Calculated properties

LAK on r2SCAN geometries run on a-InGaZnO (In:Ga:Zn = 2:1:2), O atom (bonded to 1 In and 2 Zn; 3.14 Å from the defect) at interstitial H (charge -1; as H on metal; nearest metals Zn at 1.6 Å, In at 2.1 Å, In at 2.6 Å, In at 3.0 Å and In at 3.4 Å) (remark: such values missed their lab check; a learned potential made the glass; usually not the lowest form at this charge) finished: quadrupole coupling C_Q of ¹⁷O = 4.67 MHz
r²SCAN run on amorphous Ga-Zn oxide (Ga:Zn = 1:1), O atom (bonded to 2 Ga and 1 Zn at 1.82 to 2.01 Å), defect-free, quenched sample 3 (remark: such values missed their lab check; a learned potential made the glass) finished: quadrupole coupling C_Q of ¹⁷O = 5.78 MHz, field-gradient asymmetry η = 0.55
r²SCAN run on amorphous indium-gallium oxide (1:5 In:Ga), O atom (bonded to 1 In and 1 Ga; to 1 In and 2 Ga without the defect; 2.45 Å from the defect) at an O vacancy with two H 4.2 and 7.2 Å away (charge +2; as one H on metal and a hydroxyl; the missing O was bonded to 3 Ga; the metals nearest to the vacant site are Ga at 1.9 Å, Ga at 2.2 Å, Ga at 2.3 Å, Ga at 3.0 Å and Ga at 3.0 Å) (remark: such values missed their lab check; a learned potential made the glass) finished: quadrupole coupling C_Q of ¹⁷O = 5.51 MHz, field-gradient asymmetry η = 0.34
HSE06 on r2SCAN geometries run on amorphous indium-zinc oxide (1:5 In:Zn), O atom (bonded to 4 Zn at 1.95 to 2.08 Å), undefected host, quenched structure no. 3 (remark: such values missed their lab check; a learned potential made the glass) finished: quadrupole coupling C_Q of ¹⁷O = 2.65 MHz
HSE06 on r2SCAN geometries run on a-InGaZnO (In:Ga:Zn = 1:3:2), O atom (bonded to 2 In and 1 Ga; 3.39 Å from the defect) at an O vacancy (charge +2; the missing O was bonded to 1 In, 1 Ga and 2 Zn; nearest metals Ga at 2.0 Å, Zn at 2.1 Å, Zn at 2.5 Å, In at 2.7 Å and Ga at 3.5 Å) (remark: such values missed their lab check; a learned potential made the glass; includes a lasting rearrangement of the glass; the sign means little, as η is near 1) finished: quadrupole coupling C_Q of ¹⁷O = 4.72 MHz
HSE06 on r2SCAN geometries run on amorphous gallium-zinc oxide (5:1 Ga:Zn), O atom (neighbours Ga at 1.94 Å (which has 3 O), Zn at 2.01 Å (4 O), Ga at 2.03 Å (4 O), Ga at 2.05 Å (5 O); 2.3 Å from the defect) at an O vacancy (charge 0; the missing O was bonded to 3 Ga; nearest metals Ga at 1.5 Å, Ga at 1.6 Å, Ga at 2.1 Å, Ga at 3.6 Å and Ga at 3.7 Å) (remark: such values missed their lab check; a learned potential made the glass; the sign means little, as η is near 1) finished: quadrupole coupling C_Q of ¹⁷O = -2.02 MHz, field-gradient asymmetry η = 0.79
HSE06 on r2SCAN geometries run on a-InGaZnO (In:Ga:Zn = 3:2:1), O atom (bonded to 1 In and 2 Zn; 2.82 Å from the defect) at interstitial H (charge +1; as a hydroxyl; nearest metals Ga at 2.4 Å, Zn at 2.5 Å, Ga at 2.8 Å, Zn at 2.9 Å and Ga at 3.1 Å) (remark: such values missed their lab check; a learned potential made the glass) finished: quadrupole coupling C_Q of ¹⁷O = -4.67 MHz
r²SCAN run on amorphous Ga2O3, O atom (bonded to 3 Ga at 1.84 to 1.89 Å) (the 3rd highest in coupling of 4 such), defect-free, quenched sample 5 (remark: such values missed their lab check; a learned potential made the glass) finished: quadrupole coupling C_Q of ¹⁷O = 5.87 MHz, field-gradient asymmetry η = 0.44
r²SCAN run on amorphous gallium-zinc oxide (1:2 Ga:Zn), O atom (bonded to 1 Ga and 3 Zn; to 1 Ga and 2 Zn without the defect; 3.91 Å from the defect) at an O vacancy (charge +2; the missing O was bonded to 1 Ga and 2 Zn; nearest metals Zn at 1.9 Å, Ga at 2.2 Å, Zn at 2.6 Å, Ga at 3.2 Å and Ga at 3.9 Å) (remark: such values missed their lab check; a learned potential made the glass; includes a lasting rearrangement of the glass) finished: quadrupole coupling C_Q of ¹⁷O = -2.95 MHz, field-gradient asymmetry η = 0.34
HSE06 on r2SCAN geometries run on amorphous In₂O₃, O atom (bonded to 4 In; 2.92 Å from the defect) at interstitial H (charge -1; as a hydroxyl; nearest metals In at 2.4 Å, In at 2.5 Å, In at 2.7 Å, In at 2.9 Å and In at 2.9 Å) (remark: such values missed their lab check; a learned potential made the glass; it may ionize in a larger cell; metals trap two of the electrons, and in HSE06 such forms are almost never as stable as charge +1; includes a lasting rearrangement of the glass) finished: quadrupole coupling C_Q of ¹⁷O = -1.07 MHz
LAK on r2SCAN geometries run on a-InGaZnO (In:Ga:Zn = 1:2:1), O atom (of a hydroxyl; neighbours In at 2.26 Å (which has 6 O), Zn at 2.34 Å (5 O), Zn at 2.42 Å (5 O), In at 2.64 Å (6 O); H at 0.968 Å; 0.97 Å from the defect) at interstitial H (charge -1; as a hydroxyl; nearest metals In at 2.5 Å, Zn at 2.6 Å, In at 2.7 Å, In at 2.7 Å and Zn at 2.8 Å) (remark: such values missed their lab check; a learned potential made the glass; it may ionize in a larger cell; metals trap two of the electrons, and in HSE06 such forms are almost never as stable as charge +1; includes a lasting rearrangement of the glass) finished: quadrupole coupling C_Q of ¹⁷O = -6.65 MHz, field-gradient asymmetry η = 0.40
LAK on r2SCAN geometries run on amorphous indium-zinc oxide (1:3 In:Zn), O atom (neighbours Zn at 1.91 Å (which has 4 O), Zn at 1.93 Å (4 O), Zn at 1.93 Å (4 O), Zn at 2.46 Å (5 O); 3.02 Å from the defect) at interstitial H (charge -1; as H on metal; nearest metals Zn at 1.6 Å, Zn at 1.7 Å, Zn at 2.8 Å, Zn at 3.1 Å and Zn at 3.2 Å) (remark: such values missed their lab check; a learned potential made the glass; usually not the lowest form at this charge; includes a lasting rearrangement of the glass) finished: quadrupole coupling C_Q of ¹⁷O = 1.87 MHz, field-gradient asymmetry η = 0.83
HSE06 on r2SCAN geometries run on a-InGaZnO (In:Ga:Zn = 1:4:1), O atom (bonded to 1 In and 2 Ga; 2.69 Å from the defect) at an O vacancy holding one H (charge +1; as H on metal; the missing O was bonded to 3 Ga; nearest metals Ga at 1.8 Å, Ga at 2.0 Å, Ga at 2.5 Å, Ga at 3.4 Å and In at 3.6 Å) (remark: such values missed their lab check; a learned potential made the glass) finished: quadrupole coupling C_Q of ¹⁷O = 5.14 MHz
LAK on r2SCAN geometries run on amorphous In-Ga oxide (In:Ga = 1:2), O atom (neighbours Ga at 1.83 Å (which has 4 O), In at 2.12 Å (5 O), In at 2.17 Å (5 O); 2.51 Å from the defect) at an O vacancy holding one H (charge +1; as H on metal; the missing O was bonded to 2 In and 1 Ga; nearest metals Ga at 1.7 Å, In at 2.1 Å, In at 2.3 Å, Ga at 3.4 Å and Ga at 3.5 Å) (remark: such values missed their lab check; a learned potential made the glass) finished: quadrupole coupling C_Q of ¹⁷O = 6.00 MHz, field-gradient asymmetry η = 0.19
r²SCAN run on amorphous indium-zinc oxide (2:1 In:Zn), O atom (bonded to 3 In and 1 Zn at 2.05 to 2.34 Å), undefected host, quenched structure no. 8 (remark: such values missed their lab check; a learned potential made the glass) finished: quadrupole coupling C_Q of ¹⁷O = -3.52 MHz, field-gradient asymmetry η = 0.30
HSE06 on r2SCAN geometries run on amorphous indium-zinc oxide (5:1 In:Zn), O atom (bonded to 3 In; 2.28 Å from the defect) at an O vacancy (charge +2; the missing O was bonded to 3 In; nearest metals In at 1.9 Å, In at 2.1 Å, In at 3.0 Å, In at 3.6 Å and In at 3.7 Å) (remark: such values missed their lab check; a learned potential made the glass; includes a lasting rearrangement of the glass) finished: quadrupole coupling C_Q of ¹⁷O = 5.94 MHz
HSE06 on r2SCAN geometries run on amorphous gallium-zinc oxide (1:5 Ga:Zn), O atom (bonded to 3 Zn at 1.87 to 1.93 Å), undefected host, quenched structure no. 5 (remark: such values missed their lab check; a learned potential made the glass) finished: quadrupole coupling C_Q of ¹⁷O = 2.92 MHz
r²SCAN run on amorphous Ga-Zn oxide (Ga:Zn = 2:1), O atom (bonded to 3 Ga at 1.83 to 1.98 Å), defect-free, quenched sample 5 (remark: such values missed their lab check; a learned potential made the glass) finished: quadrupole coupling C_Q of ¹⁷O = 4.53 MHz, field-gradient asymmetry η = 0.82
LAK on r2SCAN geometries run on a-InGaZnO (In:Ga:Zn = 3:1:2), O atom (bonded to 2 In and 1 Zn; 3.94 Å from the defect) at an O vacancy (charge +2; the missing O was bonded to 1 In, 2 Ga and 1 Zn; nearest metals Zn at 2.2 Å, Ga at 2.3 Å, Ga at 2.4 Å, In at 2.5 Å and Zn at 3.4 Å) (remark: such values missed their lab check; a learned potential made the glass) finished: quadrupole coupling C_Q of ¹⁷O = 3.82 MHz
r²SCAN run on a-InGaZnO (In:Ga:Zn = 2:1:3), O atom (bonded to 2 In and 2 Zn; 2.64 Å from the defect) at an O vacancy holding one H (charge +1; as H on metal; the missing O was bonded to 3 In and 1 Zn; nearest metals In at 2.0 Å, In at 2.1 Å, Zn at 2.5 Å, In at 2.6 Å and Zn at 3.2 Å) (remark: such values missed their lab check; a learned potential made the glass) finished: quadrupole coupling C_Q of ¹⁷O = -2.90 MHz, field-gradient asymmetry η = 0.77
r²SCAN run on a-InGaZnO (In:Ga:Zn = 2:3:1), O atom (bonded to 1 In and 2 Ga; to 2 In and 2 Ga without the defect; 3.76 Å from the defect) at an O vacancy (charge +2; the missing O was bonded to 1 In and 2 Ga; nearest metals In at 2.0 Å, Ga at 2.3 Å, Ga at 2.5 Å, Ga at 3.5 Å and Ga at 3.7 Å) (remark: such values missed their lab check; a learned potential made the glass; includes a lasting rearrangement of the glass) finished: quadrupole coupling C_Q of ¹⁷O = 4.28 MHz, field-gradient asymmetry η = 0.49
r²SCAN run on amorphous indium-zinc oxide (1:1 In:Zn), O atom (bonded to 1 In and 2 Zn; 1.98 Å from the defect) at interstitial H (charge -1; as a hydroxyl; nearest metals Zn at 2.4 Å, Zn at 2.5 Å, Zn at 2.8 Å, Zn at 2.8 Å and Zn at 2.8 Å) (remark: such values missed their lab check; a learned potential made the glass; it may ionize in a larger cell; metals trap two of the electrons, and in HSE06 such forms are almost never as stable as charge +1) finished: quadrupole coupling C_Q of ¹⁷O = 4.30 MHz, field-gradient asymmetry η = 0.42
HSE06 on r2SCAN geometries run on amorphous indium-gallium oxide (1:1 In:Ga), O atom (bonded to 2 In and 1 Ga; 2.72 Å from the defect) at an O vacancy (charge 0; the missing O was bonded to 3 Ga; nearest metals Ga at 1.5 Å, Ga at 1.6 Å, Ga at 2.4 Å, In at 3.4 Å and Ga at 3.4 Å) (remark: such values missed their lab check; a learned potential made the glass) finished: quadrupole coupling C_Q of ¹⁷O = 6.26 MHz
LAK on r2SCAN geometries run on amorphous In-Ga-Zn oxide (In:Ga:Zn = 5:1:6), O atom (bonded to 1 In, 1 Ga and 2 Zn; 2.87 Å from the defect) at interstitial H (charge -1; as H on metal; nearest metals In at 1.9 Å, In at 2.1 Å, Zn at 2.7 Å, Zn at 2.9 Å and In at 3.1 Å) (remark: such values missed their lab check; a learned potential made the glass; usually not the lowest form at this charge) finished: quadrupole coupling C_Q of ¹⁷O = -2.01 MHz
r²SCAN run on amorphous InGaZnO₄, O atom (bonded to 3 In and 1 Zn; 2.69 Å from the defect) at interstitial H (charge +1; as a hydroxyl; nearest metals Ga at 2.3 Å, In at 2.5 Å, Zn at 2.5 Å, In at 2.8 Å and In at 3.4 Å) (remark: such values missed their lab check; a learned potential made the glass; includes a lasting rearrangement of the glass) finished: quadrupole coupling C_Q of ¹⁷O = 2.89 MHz, field-gradient asymmetry η = 0.59
r²SCAN run on a-InGaZnO (In:Ga:Zn = 5:1:3), O atom (bonded to 1 In and 3 Zn; 3.88 Å from the defect) at interstitial H (charge -1; as a hydroxyl; nearest metals In at 2.5 Å, In at 2.5 Å, Zn at 2.5 Å, In at 2.6 Å and In at 2.7 Å) (remark: such values missed their lab check; a learned potential made the glass; it may ionize in a larger cell; metals trap two of the electrons, and in HSE06 such forms are almost never as stable as charge +1; includes a lasting rearrangement of the glass) finished: quadrupole coupling C_Q of ¹⁷O = 4.12 MHz, field-gradient asymmetry η = 0.85
r²SCAN run on a-InGaZnO (In:Ga:Zn = 1:3:6), O atom (bonded to 2 Ga and 1 Zn; 2.40 Å from the defect) at an O vacancy holding one H (charge +1; as H on metal; the missing O was bonded to 1 Ga and 3 Zn; nearest metals Ga at 1.7 Å, Zn at 2.0 Å, Zn at 2.1 Å, Zn at 2.6 Å and Zn at 3.4 Å) (remark: such values missed their lab check; a learned potential made the glass) finished: quadrupole coupling C_Q of ¹⁷O = 4.59 MHz, field-gradient asymmetry η = 0.79
HSE06 on r2SCAN geometries run on amorphous In-Ga-Zn oxide (In:Ga:Zn = 4:1:1), O atom (bonded to 1 In, 1 Ga and 1 Zn at 1.85 to 2.17 Å), defect-free, quenched sample 6 (remark: such values missed their lab check; a learned potential made the glass) finished: quadrupole coupling C_Q of ¹⁷O = 2.75 MHz
HSE06 on r2SCAN geometries run on a-InGaZnO (In:Ga:Zn = 3:1:1), O atom (bonded to 2 In, 1 Ga and 1 Zn at 1.90 to 2.30 Å), undefected host, quenched structure no. 5 (remark: such values missed their lab check; a learned potential made the glass; the sign means little, as η is near 1) finished: quadrupole coupling C_Q of ¹⁷O = -2.35 MHz